Computed values

DFT (PBE) predicts that Sc3SnGe (space group Pm-3m) has a formation energy of -0.42 eV per atom.